vacant O site with 2 additional H near the a-SiO₂/a-InGaZnO₄ interface (model #2), distance from interface 1 into the amorphous SiO₂: 0.4 Å
functional: HISS
remark: one site in one model; shallow levels aren't counted; the passivant doesn't stay bonded at the defect; includes a wider rearrangement of the stack; its depth differs with its charge
energetically favored charge state with the Fermi level at the top of the valence band of amorphous InGaZnO₄: 4 e
equilibrium charge state at EF = EC in a-InGaZnO₄: 0.00 e